First-principles data

tetragonal Cd<sub>2</sub>PI in #112 by r2SCAN meta-GGA -> atomic volume 32.1 A^3/atom
trigonal Na<sub>2</sub>PdBr<sub>6</sub> in #162 by rev-vdW-DF2 -> atomic volume 30.1 A^3/atom
rhombohedral Ca<sub>2</sub>ThP<sub>2</sub>Br<sub>2</sub> in #166 by HSE06 hybrid DFT -> theoretical minimum vertical gap between the valence and conduction bands 2.02 eV
monoclinic ZrNbS<sub>6</sub> in #6 by r2SCAN+D4, averaged at 300 K -> ⟨m<sub>h</sub>*⟩ 6.89 mₑ
rhombohedral Rb<sub>4</sub>BeP<sub>2</sub> in #166 by r2SCAN+rVV10, at 300 K with vibrations -> V(300 K) from r2SCAN with phonon contributions 36.25 A^3/atom
rhombohedral SnGeO<sub>3</sub> in #148 by an optimally tuned hybrid with spin-orbit coupling -> theoretical VBM–CBM gap 3.94 eV
hexagonal BaCu<sub>2</sub> in #191 by r2SCAN meta-GGA -> atomic volume 24.5 A^3/atom
rhombohedral In<sub>6</sub>WO<sub>12</sub> in #148, temperature: 300 by Boltzmann equation in PET-MAD, on a structure that the potential relaxed and DFT didn't -> MLIP-BTE ⟨κ<sub>lat</sub>⟩ at room temperature 2.97 W/mK, largest eigenvalue of the κ<sub>l</sub> tensor at room temperature (MLIP + BTE) 3.90 W/mK, lattice thermal conductivity along the least conductive direction at room temperature (BTE, machine-learned potential) 2.51 W/mK, lattice thermal conductivity anisotropy ratio κ<sub>max</sub>/κ<sub>min</sub> at room temperature (BTE, machine-learned potential) 1.55, average lattice thermal conductivity without isotope scattering at room temperature from the Boltzmann transport equation with a machine-learned interatomic potential 2.97 W/mK, MLIP-predicted mean relative line width of the phonon modes at room temperature from the Peierls-Boltzmann equation 3.9 %
tetragonal LaNiAsO in #129 by r2SCAN meta-GGA -> theoretical density 6.87 g/cm³, energy relative to the most stable decomposition products -70 meV atom⁻¹, cohesive energy 5.62 eV atom⁻¹, total density of states (TDOS) at E<sub>F</sub> 0.37 per eV per atom
Pb2ScTaO6 in R3 by r2SCAN meta-GGA -> theoretical VBM–CBM gap 3.49 eV
4Hb-TaS<sub>2</sub> by vdW-DF3-opt2 -> theoretical density 7.20 g/cm³, total density of states (TDOS) at E<sub>F</sub> 0.53 per eV per atom; vs measured: TaS2 (hexagonal, P63/mmc): density 6.86 g/cm³
monoclinic Na<sub>7</sub>Sn<sub>2</sub>I<sub>11</sub> in #12, gap: HSE06, wavelength: 589, thickness: 500 by an independent-particle absorption spectrum (r2SCAN, shifted to HSE06's gap) -> theoretical energy of the absorption threshold above the fundamental gap 0.00 eV, real refractive index (589 nm) 2.56, optical anisotropy Δn (589 nm) 1.088
tetragonal CaSnS<sub>2</sub> in #141 by vdW-DF3-opt2 -> theoretical VBM–CBM gap 0.73 eV
trigonal Ni<sub>2</sub>CuBe<sub>2</sub>Si in #164 by r2SCAN meta-GGA -> theoretical VBM–CBM gap 0.00 eV
Ca3Au in Pnma by r2SCAN meta-GGA -> magnetic moment 0.00 μ_B/atom
orthorhombic Na<sub>2</sub>LiGa<sub>3</sub>I<sub>12</sub> in #19 by r2SCAN+rVV10 -> theoretical density 4.29 g/cm³, energy relative to the most stable decomposition products 18 meV atom⁻¹, cohesive energy 2.54 eV atom⁻¹
trigonal In<sub>3</sub>Hf<sub>2</sub>NCl<sub>2</sub> in #164 by r2SCAN+rVV10 -> formation energy per atom -1.12 eV atom⁻¹
orthorhombic NbW in #74 by r2SCAN meta-GGA -> formation energy per atom -0.05 eV atom⁻¹
Cs2MgSiCl6 in Fm-3m by DFT-LDA -> inverse absorption coefficient α⁻¹ at 30.4 nm from time-dependent density functional theory 158.8 nm, inverse absorption coefficient α⁻¹ at 58.4 nm from time-dependent density functional theory 11.1 nm, reflectance at a wavelength of 30.4 nm from time-dependent density functional theory 0.37 %, reflectance at a wavelength of 58.4 nm from time-dependent density functional theory 13.3 %, attenuation length at λ = 30.4 nm normalized to its value at λ = 58.4 nm 14.3
orthorhombic AuPO<sub>3</sub> in #20 by vdW-DF3-opt2 -> formation energy per atom -1.45 eV atom⁻¹
WGaAl4 in P6322 by DFT (PBEsol) -> intrinsic resistivity at 300 K 9.8 uOhm cm
orthorhombic In(NO<sub>2</sub>)Cl<sub>2</sub> in #63 by rev-vdW-DF2 -> formation energy per atom -0.81 eV atom⁻¹
monoclinic TlCrGeS<sub>4</sub> in #10 by r2SCAN meta-GGA -> magnetic moment 0.00 μ_B/atom
Nb6CuGe in Pm-3 by r2SCAN meta-GGA -> magnetic moment 0.00 μ_B/atom